Relaxed structures from a DFT study of anatase TiO2 with 4 Mg for Ti and 8 Sb for Ti in 12 formula units; lowest arrangement found, stress-free

They can include metastable forms, forms that only their symmetry keeps from distorting, and reference structures, such as a clean host or a free molecule. Many lattices were held, and may come from another functional. Learned potentials proposed many of the starting structures, and made any amorphous part.

A crystal, started in the anatase structure (MgSb2O6), loosely relaxed in PBEsol with the lattice free:
{"group": "P-1", "cell": {"a": 7.885, "b": 7.979, "c": 7.985, "alpha": 96.12, "beta": 104.32, "gamma": 104.29}, "sites": [["Mg", "2i", 0.3107, 0.5381, 0.1993], ["Mg", "2i", 0.3244, 0.8694, 0.8833], ["O", "2i", 0.071, 0.9142, 0.9069], ["O", "2i", 0.0814, 0.2464, 0.5788], ["O", "2i", 0.0822, 0.5911, 0.2603], ["O", "2i", 0.2042, 0.9916, 0.3318], ["O", "2i", 0.2051, 0.3239, 0.9896], ["O", "2i", 0.2063, 0.6613, 0.6596], ["O", "2i", 0.2856, 0.3157, 0.3228], ["O", "2i", 0.2878, 0.9968, 0.6552], ["O", "2i", 0.2883, 0.6501, 0.9862], ["O", "2i", 0.4047, 0.406, 0.7311], ["O", "2i", 0.4081, 0.0727, 0.0879], ["O", "2i", 0.4175, 0.7507, 0.4163], ["Sb", "2i", 0.19, 0.4594, 0.7934], ["Sb", "2i", 0.1903, 0.119, 0.1075], ["Sb", "2i", 0.1937, 0.7863, 0.4642], ["Sb", "2i", 0.3145, 0.2035, 0.5327]]}

A crystal, started in the anatase structure (MgSb2O6), relaxed in PBEsol with the lattice free:
{"group": "Cm", "cell": {"a": 10.621, "b": 11.822, "c": 7.886, "beta": 111.51}, "sites": [["Mg", "2a", 0.1761, 0.5, 0.4975], ["Mg", "2a", 0.4076, 0.5, 0.377], ["Mg", "4b", 0.4246, 0.1605, 0.8769], ["O", "2a", 0.1224, 0, 0.4728], ["O", "2a", 0.1275, 0, 0.9862], ["O", "2a", 0.207, 0.5, 0.2643], ["O", "2a", 0.2084, 0.5, 0.7768], ["O", "2a", 0.3778, 0.5, 0.0987], ["O", "2a", 0.3817, 0.5, 0.6154], ["O", "2a", 0.458, 0, 0.4017], ["O", "2a", 0.4759, 0, 0.8991], ["O", "4b", 0.1201, 0.3309, 0.4826], ["O", "4b", 0.1347, 0.3292, 0.9792], ["O", "4b", 0.2062, 0.1655, 0.2713], ["O", "4b", 0.2113, 0.1594, 0.7719], ["O", "4b", 0.3636, 0.1692, 0.5929], ["O", "4b", 0.3687, 0.1624, 0.1083], ["O", "4b", 0.4591, 0.3308, 0.3951], ["O", "4b", 0.4673, 0.3351, 0.903], ["Sb", "2a", 0.1704, 0.5, 0.009], ["Sb", "2a", 0.4098, 0.5, 0.867], ["Sb", "4b", 0.1609, 0.1645, 0.5046], ["Sb", "4b", 0.1668, 0.1691, 0.9943], ["Sb", "4b", 0.4177, 0.1642, 0.3772]]}

A crystal, started in the anatase structure (MgSb2O6), relaxed in r2SCAN+rVV10 with the lattice free:
{"group": "Cm", "cell": {"a": 10.507, "b": 11.76, "c": 7.842, "beta": 111.61}, "sites": [["Mg", "2a", 0.1767, 0.5, 0.4982], ["Mg", "2a", 0.407, 0.5, 0.376], ["Mg", "4b", 0.424, 0.1609, 0.8766], ["O", "2a", 0.1253, 0, 0.4727], ["O", "2a", 0.1288, 0, 0.9882], ["O", "2a", 0.2044, 0.5, 0.2637], ["O", "2a", 0.2069, 0.5, 0.776], ["O", "2a", 0.3778, 0.5, 0.0989], ["O", "2a", 0.3844, 0.5, 0.6164], ["O", "2a", 0.4556, 0, 0.4009], ["O", "2a", 0.4731, 0, 0.8971], ["O", "4b", 0.122, 0.3305, 0.4838], ["O", "4b", 0.1367, 0.3294, 0.9801], ["O", "4b", 0.2054, 0.1659, 0.2707], ["O", "4b", 0.2085, 0.1591, 0.7709], ["O", "4b", 0.3651, 0.1696, 0.5934], ["O", "4b", 0.3699, 0.1623, 0.1089], ["O", "4b", 0.4585, 0.3306, 0.3937], ["O", "4b", 0.466, 0.3351, 0.9034], ["Sb", "2a", 0.1688, 0.5, 0.0085], ["Sb", "2a", 0.4095, 0.5, 0.8672], ["Sb", "4b", 0.1615, 0.1642, 0.5047], ["Sb", "4b", 0.1669, 0.169, 0.9947], ["Sb", "4b", 0.4186, 0.1642, 0.3774]]}

A crystal, started in the anatase structure (MgSb2O6), relaxed in LDA with the lattice free:
{"group": "Cm", "cell": {"a": 10.524, "b": 11.712, "c": 7.808, "beta": 111.48}, "sites": [["Mg", "2a", 0.1764, 0.5, 0.498], ["Mg", "2a", 0.4073, 0.5, 0.3763], ["Mg", "4b", 0.424, 0.1609, 0.8768], ["O", "2a", 0.1227, 0, 0.4723], ["O", "2a", 0.1275, 0, 0.9868], ["O", "2a", 0.2063, 0.5, 0.265], ["O", "2a", 0.2075, 0.5, 0.7758], ["O", "2a", 0.3771, 0.5, 0.0991], ["O", "2a", 0.3822, 0.5, 0.6147], ["O", "2a", 0.4584, 0, 0.4015], ["O", "2a", 0.4739, 0, 0.8984], ["O", "4b", 0.1213, 0.3309, 0.4832], ["O", "4b", 0.1343, 0.3295, 0.9791], ["O", "4b", 0.2065, 0.1653, 0.2713], ["O", "4b", 0.211, 0.1593, 0.772], ["O", "4b", 0.3645, 0.1691, 0.5937], ["O", "4b", 0.3692, 0.1627, 0.1079], ["O", "4b", 0.4592, 0.331, 0.3947], ["O", "4b", 0.4666, 0.3348, 0.903], ["Sb", "2a", 0.169, 0.5, 0.0086], ["Sb", "2a", 0.4092, 0.5, 0.8669], ["Sb", "4b", 0.1615, 0.1644, 0.5048], ["Sb", "4b", 0.1667, 0.1691, 0.9946], ["Sb", "4b", 0.4186, 0.1643, 0.3774]]}
